First-principles data

La4Pt2Cu3Ag3 (#42) / rev-vdW-DF2 / electronic density of states near the Fermi level (within about 0.4 eV) 0.653 states/eV per atom